At the HSE06 on r²SCAN geometries level, an O atom (bonded to 1 In, 1 Ga and 2 Zn at 1.91 to 2.23 Å) in amorphous InGaZnO4 (cooled at 270 K/ps) (defect-free, quenched sample 4) (remark: such values missed their lab check; a learned potential made the glass) shows a quadrupole coupling C_Q of ¹⁷O of -1.76 MHz.
At the r²SCAN level, an O atom (bonded to 2 In and 2 Zn; 3.51 Å from the defect) at interstitial H (charge -1; as H on metal; nearest metals Zn at 1.7 Å, Zn at 1.8 Å, In at 2.7 Å, Zn at 2.7 Å and Zn at 2.9 Å) in In-Zn-O in the amorphous phase (In:Zn at. ratio 1:3) (remark: such values missed their lab check; a learned potential made the glass; usually not the lowest form at this charge) shows a quadrupole coupling C_Q of ¹⁷O of 2.02 MHz and a field-gradient asymmetry η of 0.30.
According to r²SCAN, an O atom (of a hydroxyl; neighbours Zn at 1.98 Å (which has 3 O), Zn at 2.05 Å (5 O), Ga at 2.26 Å (4 O); H at 1.033 Å; 1.03 Å from the defect) at interstitial H (charge -1; as a hydroxyl; nearest metals Zn at 2.3 Å, Zn at 2.4 Å, Ga at 2.6 Å, Ga at 2.6 Å and Ga at 2.9 Å) in amorphous Ga-Zn oxide (Ga:Zn = 1:2) (remark: such values missed their lab check; a learned potential made the glass; metals trap two of the electrons, and in HSE06 such forms are almost never as stable as charge +1) has a quadrupole coupling C_Q of ¹⁷O of 2.96 MHz and a field-gradient asymmetry η of 0.29.
At the r²SCAN with semicore states level, an O atom (bonded to 1 In and 2 Ga at 1.85 to 2.14 Å) in amorphous In-Ga-Zn-O (In:Ga:Zn = 2:1:1) (defect-free quenched configuration #6) (remark: such values missed their lab check; a learned potential made the glass) shows a quadrupole coupling C_Q of ¹⁷O of 5.01 MHz.
At the r²SCAN level, an O atom (bonded to 3 In and 1 Zn; 2.84 Å from the defect) at interstitial H (charge -1; as H on metal; nearest metals In at 1.8 Å, In at 2.0 Å, In at 3.0 Å, Ga at 3.0 Å and Zn at 3.2 Å) in amorphous In-Ga-Zn oxide (In:Ga:Zn = 2:1:2) (remark: such values missed their lab check; a learned potential made the glass; usually not the lowest form at this charge) shows a quadrupole coupling C_Q of ¹⁷O of 2.40 MHz and a field-gradient asymmetry η of 0.10.
At the r²SCAN with semicore states level, an O atom (bonded to 2 In, 1 Ga and 1 Zn at 1.92 to 2.22 Å) in amorphous In-Ga-Zn-O (In:Ga:Zn = 1:2:1) (defect-free quenched configuration #3) (remark: such values missed their lab check; a learned potential made the glass) shows a quadrupole coupling C_Q of ¹⁷O of 1.38 MHz.
According to HSE06 on r²SCAN geometries, an O atom (bonded to 2 Ga; 3.53 Å from the defect) at interstitial H (charge -1; as H on metal; nearest metals Ga at 1.6 Å, Ga at 2.5 Å, Zn at 2.8 Å, Zn at 2.9 Å and Zn at 3.4 Å) in amorphous In-Ga-Zn oxide (In:Ga:Zn = 1:3:2) (remark: such values missed their lab check; a learned potential made the glass; usually not the lowest form at this charge; includes a lasting rearrangement of the glass; the sign means little, as η is near 1) has a quadrupole coupling C_Q of ¹⁷O of -5.47 MHz.
At the HSE06 on r²SCAN geometries level, an O atom (bonded to 4 In; 3.51 Å from the defect) at an O vacancy (charge 0; the missing O was bonded to 1 In, 2 Ga and 1 Zn; nearest metals In at 1.7 Å, Ga at 2.0 Å, Zn at 2.1 Å, Ga at 2.2 Å and In at 3.7 Å) in amorphous In-Ga-Zn-O (In:Ga:Zn = 3:1:2) (remark: such values missed their lab check; a learned potential made the glass; it may ionize in a larger cell) shows a quadrupole coupling C_Q of ¹⁷O of -2.95 MHz.
At the r²SCAN level, an O atom (bonded to 2 In and 1 Zn at 1.93 to 2.13 Å) in In-Zn-O in the amorphous phase (In:Zn at. ratio 5:1) (defect-free quenched configuration #1) (remark: such values missed their lab check; a learned potential made the glass) shows a quadrupole coupling C_Q of ¹⁷O of 4.92 MHz and a field-gradient asymmetry η of 0.46.
At the LAK on r²SCAN geometries level, an O atom (bonded to 1 In and 3 Zn; 3.20 Å from the defect) at an O vacancy (charge 0; the missing O was bonded to 3 In; nearest metals In at 1.8 Å, In at 1.9 Å, In at 2.3 Å, Zn at 3.1 Å and Zn at 3.2 Å) in amorphous In-Zn oxide (In:Zn = 1:5) (remark: such values missed their lab check; a learned potential made the glass) shows a quadrupole coupling C_Q of ¹⁷O of 1.83 MHz.
According to HSE06 on r²SCAN geometries, an O atom (bonded to 2 In and 1 Zn; to 2 In and 2 Zn without the defect; 3.03 Å from the defect) at interstitial H (charge -1; as a hydroxyl; nearest metals In at 2.5 Å, In at 2.6 Å, In at 2.8 Å, Zn at 2.8 Å and Ga at 3.0 Å) in amorphous In-Ga-Zn-O (In:Ga:Zn = 1:1:2) (remark: such values missed their lab check; a learned potential made the glass; metals trap two of the electrons, and in HSE06 such forms are almost never as stable as charge +1; includes a lasting rearrangement of the glass; the sign means little, as η is near 1) has a quadrupole coupling C_Q of ¹⁷O of -2.17 MHz.
At the r²SCAN with semicore states level, an O atom (bonded to 1 Ga and 2 Zn at 1.84 to 1.95 Å) in Ga-Zn-O in the amorphous phase (Ga:Zn at. ratio 1:5) (defect-free quenched configuration #1) (remark: such values missed their lab check; a learned potential made the glass; the sign means little, as η is near 1) shows a quadrupole coupling C_Q of ¹⁷O of 3.89 MHz.
According to LAK on r²SCAN geometries, an O atom (bonded to 4 Ga; 3.06 Å from the defect) at interstitial H (charge -1; as H on metal; nearest metals Ga at 1.6 Å, Ga at 2.1 Å, Ga at 2.8 Å, Ga at 2.8 Å and Ga at 3.5 Å) in amorphous Ga2O3 (remark: such values missed their lab check; a learned potential made the glass; usually not the lowest form at this charge) has a quadrupole coupling C_Q of ¹⁷O of 2.15 MHz.
According to HSE06 on r²SCAN geometries, an O atom (bonded to 2 In and 1 Ga; 3.02 Å from the defect) at an O vacancy (charge 0; the missing O was bonded to 3 In and 1 Ga; nearest metals In at 2.0 Å, In at 2.1 Å, In at 2.3 Å, Ga at 2.6 Å and In at 3.5 Å) in amorphous In-Ga-Zn-O (In:Ga:Zn = 5:1:3) (remark: such values missed their lab check; a learned potential made the glass; it may ionize in a larger cell) has a quadrupole coupling C_Q of ¹⁷O of -3.64 MHz.
At the HSE06 on r²SCAN geometries level, an O atom (bonded to 3 In and 1 Ga at 2.07 to 2.27 Å) in In-Ga-O in the amorphous phase (In:Ga at. ratio 2:1) (defect-free quenched configuration #2) (remark: such values missed their lab check; a learned potential made the glass) shows a quadrupole coupling C_Q of ¹⁷O of -3.61 MHz.
At the HSE06 on r²SCAN geometries level, an O atom (bonded to 1 Ga and 3 Zn at 1.84 to 2.20 Å) in amorphous In-Ga-Zn-O (In:Ga:Zn = 1:3:6) (defect-free quenched configuration #2) (remark: such values missed their lab check; a learned potential made the glass) shows a quadrupole coupling C_Q of ¹⁷O of 3.47 MHz.
According to LAK on r²SCAN geometries, an O atom (bonded to 2 In and 1 Ga; 1.62 Å from the defect) at interstitial H (charge +1; as a hydroxyl; nearest metals Zn at 2.4 Å, In at 2.6 Å, Ga at 2.6 Å, In at 2.7 Å and In at 2.8 Å) in amorphous In-Ga-Zn-O (In:Ga:Zn = 10:1:1) (remark: such values missed their lab check; a learned potential made the glass) has a quadrupole coupling C_Q of ¹⁷O of 3.37 MHz.
At the LAK on r²SCAN geometries level, an O atom (bonded to 2 Ga and 1 Zn at 1.82 to 2.06 Å) in Ga-Zn-O in the amorphous phase (Ga:Zn at. ratio 2:1) (defect-free quenched configuration #2) (remark: such values missed their lab check; a learned potential made the glass) shows a quadrupole coupling C_Q of ¹⁷O of 5.06 MHz.
According to LAK on r²SCAN geometries, an O atom (bonded to 4 In; 2.71 Å from the defect) at an O vacancy (charge 0; the missing O was bonded to 4 In; nearest metals In at 1.6 Å, In at 1.8 Å, In at 2.4 Å, In at 2.5 Å and In at 3.7 Å) in amorphous In2O3 (a-In2O3) (remark: such values missed their lab check; a learned potential made the glass) has a quadrupole coupling C_Q of ¹⁷O of 2.72 MHz.
At the LAK on r²SCAN geometries level, an O atom (bonded to 2 In and 2 Ga at 1.93 to 2.22 Å) in In-Ga-O in the amorphous phase (In:Ga at. ratio 1:5) (defect-free quenched configuration #2) (remark: such values missed their lab check; a learned potential made the glass) shows a quadrupole coupling C_Q of ¹⁷O of 3.63 MHz.
At the LAK on r²SCAN geometries level, an O atom (bonded to 2 In and 2 Zn; 2.77 Å from the defect) at interstitial H (charge -1; as H on metal; nearest metals Zn at 1.7 Å, In at 1.9 Å, In at 3.0 Å, In at 3.3 Å and Ga at 3.4 Å) in amorphous In-Ga-Zn-O (In:Ga:Zn = 3:1:1) (remark: such values missed their lab check; a learned potential made the glass; usually not the lowest form at this charge; the sign means little, as η is near 1) shows a quadrupole coupling C_Q of ¹⁷O of -1.54 MHz.
According to HSE06 on r²SCAN geometries, an O atom (bonded to 2 Ga at 1.80 to 1.82 Å) in In-Ga-O in the amorphous phase (In:Ga at. ratio 1:2) (defect-free quenched configuration #2) (remark: such values missed their lab check; a learned potential made the glass) has a quadrupole coupling C_Q of ¹⁷O of -5.57 MHz.
According to HSE06 on r²SCAN geometries, an O atom (bonded to 3 In and 1 Ga at 2.10 to 2.41 Å) in In-Ga-O in the amorphous phase (In:Ga at. ratio 3:1) (defect-free quenched configuration #4) (remark: such values missed their lab check; a learned potential made the glass) has a quadrupole coupling C_Q of ¹⁷O of 4.08 MHz.
According to r²SCAN with semicore states, an O atom (bonded to 2 In, 1 Ga and 1 Zn at 1.93 to 2.35 Å) in amorphous In-Ga-Zn-O (In:Ga:Zn = 5:1:6) (defect-free quenched configuration #1) (remark: such values missed their lab check; a learned potential made the glass) has a quadrupole coupling C_Q of ¹⁷O of 3.37 MHz.